First-principles data

amorphous Hf0.8La0.2O1.9 on Si / dielectric-dependent PBE0 (remark: a learned potential made the glass; this method failed its lab check) / calculated forbidden gap width of the dielectric: 6.226 eV
P63/mmc Nb4AlC3(0001) on Pnma BaH2(100) / r²SCAN+rVV10 / minimum atom–atom distance between film and substrate: 1.91 Å / potential step due to the interface dipole: 2.09 eV